Sc6SeS5 (C2/m) | r²SCAN+D3(BJ) | average DOS within approximately ±0.4 eV of the Fermi level 0.493 states/eV per atom
In7P5Sb2 (P1) | B3LYP | calculated largest energy gap near the Fermi level 0.829 eV | calculated E_gap (HOMO-LUMO) 0.829 eV